SnGe2SeTe2 in P3m1, no. 156 was studied in MACE-MPA-0 (machine-learned potential), where its minimum optical phonon frequency ω_min at the Γ point (imaginary modes negative) equals 47.66 1/cm.
Si2GeSb4 in P21/m, no. 11 was studied in GGA-PBE, where its density of electronic states g(E) within roughly 0.4 eV on either side of the Fermi level equals 0.353 states/eV per atom.